Calculated properties

At the DFT-PBEsol level, Cs2RbWF6 (Fm-3m) shows a mean density of states in a window of roughly ±0.2 eV centred on EF of 1.612 states/eV per atom. According to HSE12, Nb2PbC (No. 194) has a mean density of states in a window of roughly ±0.2 eV centred on EF of 0.298 states/eV per atom, a G_Hill of 77.27 GPa, a VRH-averaged elastic modulus E of 201.4 GPa, an elastic stiffness coefficient c11 of 265.0 GPa, an elastic stiffness coefficient c12 of 96.30 GPa and an elastic stiffness coefficient c13 of 142.9 GPa. At the DFT (LDA) level, SnPtSSe3 (No. 156) shows a mean density of states in a window of roughly ±0.2 eV centred on EF of 0.132 states/eV per atom. According to rMS-RPBEl, La6LuScO2 (No. 225) ((001) biaxial strain, ε = +0.5%) has a mean density of states in a window of roughly ±0.2 eV centred on EF of 0.853 states/eV per atom, an energy relative to the unstrained structure of 0.227 meV/atom and a mean in-plane stress σ∥ (positive = tensile) of 0.411 GPa.